First-principles data

| formula | system | method | work function [eV] |
|---|---|---|---|
| AuCoIn<sub>2</sub>Sb<sub>2</sub> | (11-20) slab, ~9 Å thick, indexed on the ordered crystal's axes, outermost In replaced by Ga | GGA-PBEsol | 4.53 |